We ran HSE06 at r²SCAN's lattice on a pair made of a nitrogen atom occupying an oxygen lattice site and a strontium atom occupying a lanthanum lattice site in hexagonal lanthanum oxide (+3 charge state, O site with coordination number 4, point group C1, pseudo-Cs) and found that its average N–O bond length over 2 bonds to the defect N is 1.346 Å.
We ran DD-r²SCAN on a pair made of a fluorine atom occupying an oxygen lattice site and an oxygen-site vacancy in sapphire (alumina) (spin state with total moment 1 μB for defect charge +2 and 0 μB for defect charge +1) (remark: the pair isn't bound at some charges; such values missed their lab check) and found that its E_rel (q = +2, from the q = +1 geometry) is 1.76 eV, its electron–phonon coupling strength (Huang–Rhys factor) in charge state +2, from the geometry of charge state +1 is 28, its effective phonon energy at charge +2, +2/+1 configuration coordinate is 56 meV, its E_rel (q = +1, from the q = +2 geometry) is 1.67 eV, its electron–phonon coupling strength (Huang–Rhys factor) in charge state +1, from the geometry of charge state +2 is 27 and its effective phonon energy at charge +1, +2/+1 configuration coordinate is 54 meV.
When the reaction Al(CH3)2Cl* + NiCl2* → Al(CH3)2Cl2* + NiCl* on Al-terminated Ni2Al3(10-11) is calculated with r²SCAN+rVV10//rev-vdW-DF2 (remark: the same calculation in rev-vdW-DF2 missed its lab check; a lower path, on which other bonds change too, may exist), the activation barrier with respect to the separately adsorbed reactants is 1.02 eV.
When Au_Ga at the Ga core of the 90° Shockley partial dislocation in cubic gallium arsenide [F4̄3m, #216] (Burgers vector 1/6⟨112⟩, line along ⟨110⟩, glide plane (111), core structure: glide set, with the double-period reconstruction, one defect per 16.0 Å of line) is calculated with r²SCAN (remark: this method missed its lab check in Si), the segregation energy from the bulk (charge state -1) to the dislocation core (charge state 0), Fermi level at mid-gap, sign chosen so that positive means attraction is 1.30 eV, the binding energy to the dislocation in charge state +1 (positive = attractive) is 1.69 eV and the binding energy to the dislocation in charge state 0 (positive = attractive) is 1.51 eV.
We ran HSE06 on interstitial Au in rutile GeO2 [P42/mnm] (with the pure elements as reservoirs) (remark: a lower state may be missing; an unsure finite-size correction; not checked against measurements) and found that its defect formation energy of the +5 charge state for E_F at the valence band edge is 2.39 eV.
We ran r²SCAN ΔSCF on r²SCAN+rVV10 geometries on a C atom (bonded to H, O and 2 C) of intact adsorbed iPrOH on hydroxylated monoclinic (1̄11) HfO₂ with surface densities of 2.3 × 10¹⁴ cm⁻² terminal OH, 2.3 × 10¹⁴ cm⁻² bridging OH and 2.3 × 10¹⁴ cm⁻² H₂O (adsorbed at a surface density of 0.76 × 10¹⁴ per cm²) (remark: not checked against measurements) and found that its core-level C 1s binding-energy shift relative to C bonded to H, O and 2 C in gaseous iPrOH is -0.37 eV, its initial-state part of the C 1s shift (relative to C bonded to H, O and 2 C in gaseous iPrOH) is 0.88 eV and its final-state (screening) part of the C 1s shift (relative to C bonded to H, O and 2 C in gaseous iPrOH) is -1.25 eV.
We ran r²SCAN on r²SCAN+rVV10 geometries on a Cl atom (bonded to Si of the surface; one of 2 alike) of intact adsorbed InCl3 on bare Pnma-NiSi(010) (shortest cell edge along b) (adsorbed at a surface density of 0.89 × 10¹⁴ per cm²) (remark: the thin slab distorts; the surface is metastable, as it has a lower form; partly dissociated, with a bond stretched by over 18%; at best metastable, as a reacted form is lower) and found that its net Bader charge of the chlorine atom in the ground state is -0.75 e, its q_Bader(Cl) with the core hole (hole charge included) is -0.10 e and its Bader electrons gained by the adsorbate upon core-hole creation (overestimates the charge transfer) is 0.50.
When a surface Al atom (bonded to H and 3 N; level with the adsorbate-free surface's top heavy atom) beside intact adsorbed SiHCl3 on bare AlN(10-10) (coverage 1.08 per nm²) is calculated with r²SCAN ΔSCF on r²SCAN+rVV10 geometries (remark: its lab check passed, but had no case like this; partly dissociated, with a bond stretched by over 18%; its calibration, in a metal, may not carry over; at best metastable, as a reacted form is lower), the BE(Al 2p3/2) relative to E_vac of the surface prior to adsorption (single-line experimental calibration) is 78.72 eV.
We ran rev-vdW-DF2 on MoCl₄(ads) → MoCl₃(ads) + Cl(ads) on Mo₃Si(110) (Si termination, Si precoverage 8.9 nm⁻²) (in-plane cell area 1.35 nm²) (remark: this method missed its lab check on clean surfaces' barriers; no saddle was found on the path) and found that its energy barrier of the proposed pathway from the adsorbed reactant is 0.00 eV, its top of the proposed energy profile, with the gas-phase reactant as the zero of energy is -2.28 eV and its change in energy of the proposed path's highest point on going from the clean to the covered surface, both measured from the gas is 0.88 eV.
When an O atom (bonded to 3 Ga; 2.94 Å from the defect) at an O vacancy holding one H (charge +1; as H on metal; the missing O was bonded to 2 Ga and 1 Zn; nearest metals Ga at 1.8 Å, Ga at 2.2 Å, Zn at 2.4 Å, Ga at 2.9 Å and Ga at 3.1 Å) in amorphous Ga-Zn oxide (Ga:Zn = 5:1) is calculated with r²SCAN (remark: not checked against measurements; a learned potential made the glass; without the cell's charged background, about 0.2 eV higher per unit of positive charge; with the core hole its sign may differ), the initial-state O 1s core-level binding energy shift relative to the O average in the defect-free film is 0.61 eV and the initial-state oxygen 1s core-electron binding energy minus that of the same atom without the defect is 0.01 eV.
When As on C's site next to N on C's site in C [Fd-3m] (charge +1, spin 1/2, about Cs symmetry, nucleus: C with 3 C at 1.48 to 1.49 Å, with the most spin) is calculated with HSE06, the principal ¹³C hyperfine coupling constant of smallest magnitude is 96.6 MHz, the ¹³C hyperfine principal value A_2 (intermediate in magnitude) is 97.5 MHz, the ¹³C hyperfine tensor eigenvalue with the largest absolute value is 313 MHz and the part of the ¹³C hyperfine constant a_iso due to core-electron spin polarization is -86.4 MHz.
We ran detailed balance with unit sticking on optB88-vdW//rev-vdW-DF2 on SiCl2I2 adsorbed on Si-terminated HfSi(210) (axes b < c < a) (remark: the same calculation in rev-vdW-DF2 missed its lab check on binding energies; a pose with a barely broken bond is lower; some starts fell apart, so it may be short-lived) and found that its log10 of the rate constant for desorption in s⁻¹ at 200 °C is -7.9, its log10 of the rate constant for desorption in s⁻¹ at 300 °C is -3.6 and its log10 of the rate constant for desorption in s⁻¹ at 400 °C is -0.7.